Calculated properties

[BLYP] Sr₃NbAl₂O₉ (P3̄m1): density of states within about 0.4 eV of the Fermi level = 0.364 states/eV per atom
[PET-OMat-S (machine-learned potential)] monoclinic gallium(III) sulfide, Rh_{Ga} defect (site 2 of 2), 1 in 12: substitution energy = 2.59 eV
[LDA] CoNi₃Cu₂ (P4mm), (110) face, 7.0 Å film: work function = 4.91 eV
[SOGGA] NpAsS (P4/nmm), (100) face, 9.5 Å film: work function = 3.75 eV
[HSE06] TaNbC₂ (P6̄m2), N_{C} defect (next to 3 Nb and 2 Ta), 1 in 16 (remark: doubtful): density of states within about 0.4 eV of the Fermi level = 0.322 states/eV per atom
[HISS] Ga₃Al₅N₇P (P3m1), Si_{Al} defect (site 2 of 5), 1 in 15: calculated gap between filled and empty levels = 0.000 eV, largest spin moment on one atom = 0.056 μB
[PBEsol] LaCuSO (R3m): onset of strong absorption (10 per μm) = 2.711 eV, reflectance at 589 nm = 22.45 %, refractive index at 589 nm = 2.801, extinction coefficient at 589 nm = 0.000, refractive index at 193 nm = 2.095, extinction coefficient at 193 nm = 1.062
[r2SCAN] anticotunnite lithium oxide, As_{O} defect, 1 in 16: net spin moment of the cell = 1 μB, largest spin moment on one atom = 0.350 μB
[HSE06] blue gold (AuIn₂), As_{Au} defect, 1 in 8: density of states within about 0.4 eV of the Fermi level = 0.302 states/eV per atom
[PET-MAD-S 1.6 (machine-learned potential)] Zr₂Se₃ (R3̄): volume = 23.9 Å³ per atom
[SevenNet-l3i5 (machine-learned potential)] Nb₄Ga₂BC (P3̄1m): transverse speed of sound in a polycrystal = 2.940 km/s, elastic Debye temperature = 397.5 K
[r2SCAN+rVV10] Zr₅V₂C₂N₅ (P1), Vac_{N}⁰ defect (site 3 of 5), 28-atom cell (remark: doubtful: the cells may differ in a second way, such as a distortion that only some of them made, so their differences needn't come from the stated change): density of states within about 0.4 eV of the Fermi level = 0.359 states/eV per atom